With r²SCAN+rVV10, we obtain for wurtzite AlN with Mg on 16.7% of the cation sites and Si on 16.7% of the cation sites ((0001) film at -1% biaxial strain, one quasi-random Al32Mg8Si8N48 cell, uniform polarization reversal through the layered hexagonal structure) (remark: this method missed its lab check; real films switch at far lower fields) a forward intrinsic coercive field (maximum-slope estimate from the switching path) of 42.7 MV/cm and an intrinsic coercive field for backward switching, from the steepest slope of the energy path of 43.0 MV/cm. Calculations on polar Pca2₁ ZrO2 containing La on 6.25% of cation sites together with compensating O-site vacancies on 1.56% of O sites (-3% biaxially strained (001) film, disorder represented by a single Zr30La2O63 SQS, concerted polarization flip via Pbcm as the oxygens pass between cations from one side of their plane to the other) with r²SCAN+rVV10 (remark: this method missed its lab check; real films switch at far lower fields) yield a forward intrinsic coercive field (maximum-slope estimate from the switching path) of 16.5 MV/cm and an intrinsic coercive field for backward switching, from the steepest slope of the energy path of 17.3 MV/cm. Calculations on polar orthorhombic (Pca21) Hf0.5Zr0.5O2 with Ba on 3.12% of the cation sites and compensating vacancies on 1.56% of the O sites ((111) film at +1% biaxial strain, one quasi-random Zr16Hf15BaO63 cell, uniform polarization reversal with the polar and spacer layers swapping roles) with r²SCAN+rVV10 (remark: this method missed its lab check; another path to the same state is lower; real films switch at far lower fields) yield a forward intrinsic coercive field (maximum-slope estimate from the switching path) of 13.2 MV/cm and an intrinsic coercive field for backward switching, from the steepest slope of the energy path of 10.7 MV/cm. Calculations on titanium-doped HfO2 in the polar Pca2_1 phase, Ti on 12.5% of cation sites ((111) film with ε_xx = ε_yy = 0% in the film plane, one Hf28Ti4O64 SQS supercell, homogeneous reversal, former spacer layers carrying the polarization afterwards and former polar layers acting as spacers) with r²SCAN+rVV10 (remark: this method missed its lab check; real films switch at far lower fields) yield a forward intrinsic coercive field (maximum-slope estimate from the switching path) of 9.3 MV/cm and an intrinsic coercive field for backward switching, from the steepest slope of the energy path of 9.5 MV/cm. Calculations on polar orthorhombic HfO2 (Pca2₁) with N on 3.12% of anion sites, charge-compensated by vacancies on 1.56% of O sites (biaxially strained (-2%) (111) film, Hf32O61N2 cell, single-domain polarization reversal passing through the tetragonal phase) with r²SCAN+rVV10 (remark: this method missed its lab check; the tetragonal structure is distorted; real films switch at far lower fields) yield a forward intrinsic coercive field (maximum-slope estimate from the switching path) of 14.3 MV/cm and an intrinsic coercive field for backward switching, from the steepest slope of the energy path of 9.3 MV/cm. With r2SCAN meta-GGA, we obtain for non-centrosymmetric orthorhombic Pca21 ZrO2 co-substituted with N on 3.12% of the anion positions and F on 3.12% of the anion positions (Zr32O60N2F2 simulation cell under stress-free conditions, homogeneous 180° switching with the roles of the ferroelectric and spacer layers reversed) (remark: the same calculation in r2SCAN+rVV10 missed its lab check; real films switch at far lower fields) a forward intrinsic coercive field (maximum-slope estimate from the switching path) of 11.4 MV/cm and an intrinsic coercive field for backward switching, from the steepest slope of the energy path of 5.4 MV/cm. With r²SCAN+rVV10, we obtain for polar Pca2₁ Hf0.5Zr0.5O2 containing Sc on 12.5% of cation sites together with compensating O-site vacancies on 3.12% of O sites ((111) film with ε_xx = ε_yy = +2% in the film plane, one Hf14Zr14Sc4O62 SQS supercell, homogeneous reversal, former spacer layers carrying the polarization afterwards and former polar layers acting as spacers) (remark: this method missed its lab check; the polar phase is strongly distorted; real films switch at far lower fields) a forward intrinsic coercive field (maximum-slope estimate from the switching path) of 4.4 MV/cm and an intrinsic coercive field for backward switching, from the steepest slope of the energy path of 3.8 MV/cm. Calculations on polar Pca2₁ Hf0.5Zr0.5O2 containing Sr on 3.12% of cation sites together with compensating O-site vacancies on 1.56% of O sites ((111) film, -1% biaxial strain, Zr16Hf15SrO63 SQS cell, homogeneous polarization switching via the tetragonal phase) with r²SCAN+rVV10 (remark: this method missed its lab check; real films switch at far lower fields) yield a forward intrinsic coercive field (maximum-slope estimate from the switching path) of 11.0 MV/cm and an intrinsic coercive field for backward switching, from the steepest slope of the energy path of 8.3 MV/cm. Calculations on polar Pca2₁ ZrO2 containing Lu on 6.25% of cation sites together with compensating O-site vacancies on 1.56% of O sites ((111) film, -2% biaxial strain, Zr30Lu2O63 SQS cell, homogeneous polarization switching via the tetragonal phase) with DFT-LDA (remark: the same calculation in r2SCAN+rVV10 missed its lab check; probably an upper bound; real films switch at far lower fields) yield a forward intrinsic coercive field (maximum-slope estimate from the switching path) of 10.3 MV/cm and an intrinsic coercive field for backward switching, from the steepest slope of the energy path of 9.3 MV/cm. With r²SCAN+rVV10, we obtain for polar orthorhombic (Pca21) ZrO2 with Ba on 3.12% of the cation sites and Nb on 6.25% of the cation sites (stress-free, one quasi-random Zr29Nb2BaO64 cell, uniform polarization reversal with the polar and spacer layers swapping roles) (remark: this method missed its lab check; real films switch at far lower fields) a forward intrinsic coercive field (maximum-slope estimate from the switching path) of 8.7 MV/cm and an intrinsic coercive field for backward switching, from the steepest slope of the energy path of 8.5 MV/cm. Calculations on polar orthorhombic (Pca21) HfO2 with Y on 12.5% of the cation sites and compensating vacancies on 3.12% of the O sites ((001) film at +2% biaxial strain, one quasi-random Hf28Y4O62 cell, uniform polarization reversal with oxygen crossing the cation planes, through Pbcm) with DFT (PBEsol) (remark: the same calculation in r2SCAN+rVV10 missed its lab check; real films switch at far lower fields) yield a forward intrinsic coercive field (maximum-slope estimate from the switching path) of 17.0 MV/cm and an intrinsic coercive field for backward switching, from the steepest slope of the energy path of 26.8 MV/cm. Calculations on polar orthorhombic (Pca21) HfO2 with La on 6.25% of the cation sites and V on 6.25% of the cation sites (stress-free, one quasi-random Hf28La2V2O64 cell, uniform polarization reversal with oxygen crossing the cation planes, through Pbcm) with DFT (PBEsol) (remark: the same calculation in r2SCAN+rVV10 missed its lab check; real films switch at far lower fields) yield a forward intrinsic coercive field (maximum-slope estimate from the switching path) of 14.9 MV/cm and an intrinsic coercive field for backward switching, from the steepest slope of the energy path of 10.7 MV/cm. With r²SCAN+rVV10, we obtain for polar Pca2₁ HfO2 containing Be on 3.12% of cation sites together with compensating O-site vacancies on 1.56% of O sites ((111) film, 0% biaxial strain, Hf31BeO63 SQS cell, homogeneous polarization switching via the tetragonal phase) (remark: this method missed its lab check; the tetragonal structure is distorted; real films switch at far lower fields) a forward intrinsic coercive field (maximum-slope estimate from the switching path) of 16.1 MV/cm and an intrinsic coercive field for backward switching, from the steepest slope of the energy path of 13.6 MV/cm. Calculations on the wurtzite polymorph of GaN with As substituting for 4.17 of every 100 anions (Ga48N46As2 cell at zero stress, uniform ferroelectric switching through the h-BN-like structure) with DFT-LDA (remark: the same calculation in r2SCAN+rVV10 missed its lab check; real films switch at far lower fields) yield a forward intrinsic coercive field (maximum-slope estimate from the switching path) of 38.8 MV/cm and an intrinsic coercive field for backward switching, from the steepest slope of the energy path of 38.9 MV/cm. With r²SCAN+rVV10, we obtain for Mg/Hf co-substituted wurtzite GaN with cation-site fractions of 8.33% Mg and 8.33% Hf ((0001) layer under equibiaxial strain of 0%, one Ga40Mg4Hf4N48 special quasi-random cell, domain-wall-free polarity inversion through the h-BN-like layered structure) (remark: this method missed its lab check; real films switch at far lower fields) a forward intrinsic coercive field (maximum-slope estimate from the switching path) of 35.4 MV/cm and an intrinsic coercive field for backward switching, from the steepest slope of the energy path of 35.4 MV/cm. With r²SCAN+rVV10, we obtain for Zn/Ti co-substituted wurtzite AlN with cation-site fractions of 8.33% Zn and 8.33% Ti ((0001) layer under equibiaxial strain of +2%, one Al40Zn4Ti4N48 special quasi-random cell, domain-wall-free polarity inversion through the h-BN-like layered structure) (remark: this method missed its lab check; real films switch at far lower fields) a forward intrinsic coercive field (maximum-slope estimate from the switching path) of 22.9 MV/cm and an intrinsic coercive field for backward switching, from the steepest slope of the energy path of 22.2 MV/cm. Calculations on polar orthorhombic ZrO2 (space group Pca2_1) with 6.25% of the cations replaced by Sr and 6.25% by W (zero stress, single Zr28Sr2W2O64 SQS cell, homogeneous polarization switching with polar and spacer layers interchanged) with r²SCAN+rVV10 (remark: this method missed its lab check; real films switch at far lower fields) yield a forward intrinsic coercive field (maximum-slope estimate from the switching path) of 5.5 MV/cm and an intrinsic coercive field for backward switching, from the steepest slope of the energy path of 7.7 MV/cm. With DFT-LDA, we obtain for Ca-doped wurtzite Zn0.67Mg0.33O with Ca on 8.33% of cation sites (stress-free, single Zn28Mg16Ca4O48 special quasirandom structure, collective polarization reversal through the hexagonal-BN-like intermediate) (remark: the same calculation in r2SCAN+rVV10 missed its lab check; real films switch at far lower fields) a forward intrinsic coercive field (maximum-slope estimate from the switching path) of 9.8 MV/cm and an intrinsic coercive field for backward switching, from the steepest slope of the energy path of 10.2 MV/cm. Calculations on polar orthorhombic (Pca21) HfO2 with Al on 6.25% of the cation sites and H on 3.12% of the anion sites (stress-free, one quasi-random Hf30Al2O62H2 cell, uniform polarization reversal with the polar and spacer layers swapping roles) with r²SCAN+rVV10 (remark: this method missed its lab check; another path to the same state is lower; real films switch at far lower fields) yield a forward intrinsic coercive field (maximum-slope estimate from the switching path) of 17.1 MV/cm and an intrinsic coercive field for backward switching, from the steepest slope of the energy path of 11.8 MV/cm. Calculations on Mg-doped wurtzite ZnS with Mg on 25% of cation sites (stress-free, single Zn36Mg12S48 special quasirandom structure, collective polarization reversal through the hexagonal-BN-like intermediate) with DFT (PBEsol) (remark: the same calculation in r2SCAN+rVV10 missed its lab check; real films switch at far lower fields) yield a forward intrinsic coercive field (maximum-slope estimate from the switching path) of 32.6 MV/cm and an intrinsic coercive field for backward switching, from the steepest slope of the energy path of 32.6 MV/cm. With r²SCAN+rVV10, we obtain for polar Pca2₁ ZrO2 containing Be on 3.12% of cation sites together with compensating O-site vacancies on 1.56% of O sites ((111) film with ε_xx = ε_yy = 0% in the film plane, one Zr31BeO63 SQS supercell, homogeneous reversal, former spacer layers carrying the polarization afterwards and former polar layers acting as spacers) (remark: this method missed its lab check; real films switch at far lower fields) a forward intrinsic coercive field (maximum-slope estimate from the switching path) of 7.6 MV/cm and an intrinsic coercive field for backward switching, from the steepest slope of the energy path of 8.5 MV/cm. With DFT (PBEsol), we obtain for the wurtzite polymorph of Al0.67Sc0.33N with P substituting for 2.08 of every 100 anions (stress-free, single Al32Sc16PN47 special quasirandom structure, collective polarization reversal through the hexagonal-BN-like intermediate) (remark: the same calculation in r2SCAN+rVV10 missed its lab check; real films switch at far lower fields) a forward intrinsic coercive field (maximum-slope estimate from the switching path) of 10.9 MV/cm and an intrinsic coercive field for backward switching, from the steepest slope of the energy path of 10.4 MV/cm. With r2SCAN meta-GGA, we obtain for Mg/Ti co-substituted wurtzite AlN with cation-site fractions of 8.33% Mg and 8.33% Ti ((0001) layer under equibiaxial strain of +1%, one Al40Mg4Ti4N48 special quasi-random cell, domain-wall-free polarity inversion through the h-BN-like layered structure) (remark: the same calculation in r2SCAN+rVV10 missed its lab check; real films switch at far lower fields) a forward intrinsic coercive field (maximum-slope estimate from the switching path) of 26.2 MV/cm and an intrinsic coercive field for backward switching, from the steepest slope of the energy path of 25.0 MV/cm. With DFT-LDA, we obtain for polar Pca2₁ HfO2 containing Ca on 6.25% of cation sites together with compensating O-site vacancies on 3.12% of O sites ((111) film, +2% biaxial strain, Hf30Ca2O62 SQS cell, homogeneous polarization switching via the tetragonal phase) (remark: the same calculation in r2SCAN+rVV10 missed its lab check; the tetragonal structure is distorted; real films switch at far lower fields) a forward intrinsic coercive field (maximum-slope estimate from the switching path) of 10.6 MV/cm and an intrinsic coercive field for backward switching, from the steepest slope of the energy path of 6.4 MV/cm. With DFT-LDA, we obtain for polar Pca2₁ Hf0.5Zr0.5O2 containing Er on 6.25% of cation sites together with compensating O-site vacancies on 1.56% of O sites (+2% biaxially strained (111) film, disorder represented by a single Hf15Zr15Er2O63 SQS, concerted polarization flip via Pbcm as the oxygens pass between cations from one side of their plane to the other) (remark: the same calculation in r2SCAN+rVV10 missed its lab check; real films switch at far lower fields) a forward intrinsic coercive field (maximum-slope estimate from the switching path) of 20.3 MV/cm and an intrinsic coercive field for backward switching, from the steepest slope of the energy path of 18.6 MV/cm. With r²SCAN+rVV10, we obtain for Be/Ti co-substituted wurtzite AlN with cation-site fractions of 8.33% Be and 8.33% Ti (stress-free, single Al40Be4Ti4N48 special quasirandom structure, collective polarization reversal through the hexagonal-BN-like intermediate) (remark: this method missed its lab check; real films switch at far lower fields) a forward intrinsic coercive field (maximum-slope estimate from the switching path) of 21.2 MV/cm and an intrinsic coercive field for backward switching, from the steepest slope of the energy path of 21.1 MV/cm. Calculations on polar orthorhombic Hf0.5Zr0.5O2 (space group Pca2_1) with 3.12% of the cations replaced by Sr and 6.25% by Ta (stress-free, single Zr15Hf14Ta2SrO64 special quasirandom structure, collective polarization reversal through the Pbcm intermediate with oxygen crossing the cation planes) with DFT-LDA (remark: the same calculation in r2SCAN+rVV10 missed its lab check; real films switch at far lower fields) yield a forward intrinsic coercive field (maximum-slope estimate from the switching path) of 17.4 MV/cm and an intrinsic coercive field for backward switching, from the steepest slope of the energy path of 17.9 MV/cm. With DFT-LDA, we obtain for Mg/Si co-substituted wurtzite GaN with cation-site fractions of 8.33% Mg and 8.33% Si ((0001) layer under equibiaxial strain of 0%, one Ga40Mg4Si4N48 special quasi-random cell, domain-wall-free polarity inversion through the h-BN-like layered structure) (remark: the same calculation in r2SCAN+rVV10 missed its lab check; real films switch at far lower fields) a forward intrinsic coercive field (maximum-slope estimate from the switching path) of 44.3 MV/cm and an intrinsic coercive field for backward switching, from the steepest slope of the energy path of 42.5 MV/cm. Calculations on Ca/Zr co-substituted wurtzite GaN with cation-site fractions of 8.33% Ca and 8.33% Zr ((0001) layer under equibiaxial strain of -2%, one Ga40Ca4Zr4N48 special quasi-random cell, domain-wall-free polarity inversion through the h-BN-like layered structure) with DFT-LDA (remark: the same calculation in r2SCAN+rVV10 missed its lab check; real films switch at far lower fields) yield a forward intrinsic coercive field (maximum-slope estimate from the switching path) of 44.4 MV/cm and an intrinsic coercive field for backward switching, from the steepest slope of the energy path of 43.2 MV/cm. Calculations on polar orthorhombic (Pca21) Hf0.5Zr0.5O2 with Lu on 6.25% of the cation sites and compensating vacancies on 1.56% of the O sites ((111) film at 0% biaxial strain, one quasi-random Hf15Zr15Lu2O63 cell, uniform polarization reversal through the tetragonal structure) with r²SCAN+rVV10 (remark: this method missed its lab check; probably an upper bound; real films switch at far lower fields) yield a forward intrinsic coercive field (maximum-slope estimate from the switching path) of 11.0 MV/cm and an intrinsic coercive field for backward switching, from the steepest slope of the energy path of 10.0 MV/cm. With DFT-LDA, we obtain for Zn/Zr co-substituted wurtzite AlN with cation-site fractions of 16.7% Zn and 16.7% Zr ((0001) layer under equibiaxial strain of +3%, one Al32Zn8Zr8N48 special quasi-random cell, domain-wall-free polarity inversion through the h-BN-like layered structure) (remark: the same calculation in r2SCAN+rVV10 missed its lab check; real films switch at far lower fields) a forward intrinsic coercive field (maximum-slope estimate from the switching path) of 13.9 MV/cm and an intrinsic coercive field for backward switching, from the steepest slope of the energy path of 13.4 MV/cm. Calculations on polar orthorhombic HfO2 (space group Pca2_1) with 6.25% of the cations replaced by Ba and 6.25% by Mo (stress-free, single Hf28Ba2Mo2O64 special quasirandom structure, collective polarization reversal through the Pbcm intermediate with oxygen crossing the cation planes) with r²SCAN+rVV10 (remark: this method missed its lab check; real films switch at far lower fields) yield a forward intrinsic coercive field (maximum-slope estimate from the switching path) of 15.8 MV/cm and an intrinsic coercive field for backward switching, from the steepest slope of the energy path of 14.4 MV/cm.